DFT results

Q: What does r²SCAN give for CoCrLiIO₆ (R3) (remark: doubtful: it includes the strain energy of another functional's geometry)?
A: The alloy formation enthalpy from the R3 parent compounds LiCo₂IO₆ and LiCr₂IO₆ is 79.62 meV per atom.